Calculations on the (10-11) surface of La3SnO6 in R-3 (ending in half a plane of Sn over O) with DFT-r2SCAN yield an outer atoms move out from slab middle (Sn) of -0.20 Å.
With DFT-HSE06, we obtain for C_As in calcium copper arsenide (CaCuAs) in P6_3/mmc a transition level above valence band (0/-1) of 0.00 eV and a transition level below conduction band (0/-1) of 0.52 eV.
With DFT-r2SCAN, we obtain for the (30-1) surface of Mg2Ge2As3P in C2 (ending in Mg2Ge2As3P over Mg2Ge2As3P) an outer atoms move out from slab middle (Mg) of -0.34 Å and an outer atoms move out from slab middle (P) of 0.21 Å.
Calculations on C on S's site in 2H-MoS2 in P63/mmc with DFT-r2SCAN yield a transition level above valence band (0/-1) of 0.38 eV and a transition level above valence band (-1/-2) of 1.06 eV.
With DFT-HSE06, we obtain for the In_Sn–N_O complex in tetragonal SnO a binding energy (positive if they attract) (In_Sn(-1) + N_O(-1) + 2 h⁺ → In_Sn–N_O(0)) of 0.28 eV, a binding energy (positive if they attract) (In_Sn(-1) + N_O(-1) + h⁺ → In_Sn–N_O(-1)) of 0.04 eV and a binding energy (positive if they attract) (In_Sn(-1) + N_O(-1) → In_Sn–N_O(-2)) of -0.40 eV.
With DFT-HSE06, we obtain for the (010) surface of CdZn3Se4 in Amm2 (ending in Se over 2 Zn, from the bulk band edges) an ionization energy of 6.21 eV.
With DFT-HSE06, we obtain for the N_O–V_O complex in cassiterite (SnO2) (remark: N_O–v_O(+6) may not be converged; the host may rearrange around N_O–v_O(+6); shallow levels aren't counted) a highest stable charge of 6 e.
With DD-RSH-CAM, we obtain for H_i in bismuth indium sulfide (Bi3In5S12) in C2/m a transition level above valence band (+1/-1) of 2.13 eV and a transition level below conduction band (+1/-1) of 0.11 eV.
Calculations on C_O in Al3O3N in R-3m with r2SCAN with HSE06 band edges (remark: further charges may be stable) yield a unpaired electrons (charge +4) of 0.00, a unpaired electrons (charge +3) of 1, a unpaired electrons (charge +2) of 0.00, a unpaired electrons (charge +1) of 1, a unpaired electrons (charge 0) of 0.00 and a unpaired electrons (charge -1) of 1.
With r2SCAN+rVV10 with HSE06 band edges, we obtain for As on O's site in Sr4SbAsO in I4mm a zero phonon line (hole capture at charge -1) of 1.55 eV and a relaxation energy (hole capture at charge -1) of 1.30 eV.
With r2SCAN with HSE06 band edges, we obtain for V_S in AgCuCdSiS4 in I-4 a unpaired electrons (charge +2) of 0.00, a unpaired electrons (charge 0) of 0.00 and a unpaired electrons (charge -1) of 1.
With DFT-r2SCAN, we obtain for the (100) facet of Ca3Au3In intermetallic in Pnma (terminated by Au over In) an outer atoms move out from slab middle (Au) of -0.39 Å.
With r2SCAN+rVV10 with HSE06 band edges, we obtain for F_Te in barium palladium telluride (BaPdTe) in I4_1md a transition level above valence band (+1/0) of 0.89 eV and a transition level below conduction band (+1/0) of 0.18 eV.
Calculations on the (10-10) facet of Ta7Nb2 intermetallic in P-3m1 (terminated by Ta2Nb over 3 Ta) with DFT-r2SCAN yield a tensile surface stress averaged over directions of 2.0 N/m.
Calculations on Cl_O in clinopyroxene ZnSiO3 (8f (0.12, 0.26, 0.13), growth conditions giving the lowest defect formation energy) with r2SCAN with HSE06 band edges yield a formation energy with Fermi level at valence band top (charge +1) of -1.39 eV, a formation energy with Fermi level at valence band top (charge 0) of 3.41 eV and a formation energy with Fermi level at valence band top (charge -1) of 8.43 eV.
Calculations on O_i in calcium copper oxide (CaCu2O4) in I4_1/a (in equilibrium with the host's decomposition products) with r2SCAN with HSE06 band edges yield a formation energy with Fermi level at valence band top (charge +1) of 1.92 eV and a formation energy with Fermi level at valence band top (charge 0) of 2.67 eV.
With DFT-HSE06, we obtain for Bi2Cu2O2TeSe (100) in P4mm (terminated by BiCuOSe over BiCuOTe, from the bulk band edges) an ionization energy of 4.26 eV.
Calculations on the (01-12) facet of Zr3Ru4In intermetallic in R-3m (terminated by half a layer of Ru over ZrIn, 2 Ru and 2 Zr) with DFT-r2SCAN yield a work function of 4.08 eV.
With DFT-r2SCAN, we obtain for A15 Cr (110) (terminated by half a layer of Cr over Cr) a surface energy of 3.96 J/m2. Measurements on Cr (bcc, Im-3m) find a mean surface energy of 2.2 J/m².
With DFT-r2SCAN, we obtain for Ir as a dilute alloying solute in Ti4C3N in Pm-3m (remark: it replaces Ti) a heat of solution at saturation of 2.50 eV and a change of volume of -0.2 Å³ per solute atom.
With DFT-r2SCAN, we obtain for the (100) surface of HfZr2Si2 in P4/mbm (ending in half a plane of Hf over Si) a work function of 3.69 eV.
With DFT-r2SCAN, we obtain for Ba2PdO2F2 (101) in I4/mmm (terminated by half a layer of PdO over F) a tensile surface stress averaged over directions of 0.7 N/m.
Calculations on N_Te in copper magnesium tin telluride (Cu2MgSnTe4) in I-4 (under the most favorable growth conditions for the defect) with r2SCAN+rVV10 with HSE06 band edges yield a formation energy with Fermi level in mid gap of 2.66 eV.
With DFT-HSE06, we obtain for V_Ba in barium zinc molybdenum oxide (Ba2ZnMoO6) in Fm-3m (remark: further charges may be stable) a transition level above valence band (+3/+2) of 0.91 eV, a transition level below conduction band (+3/+2) of 2.72 eV, a transition level above valence band (+2/-2) of 1.27 eV and a transition level below conduction band (+2/-2) of 2.36 eV.